Calculated properties

Pb5HgSSe5 [#146] | PET-MAD-S 1.6 (machine-learned potential) | formation energy -0.49 eV/atom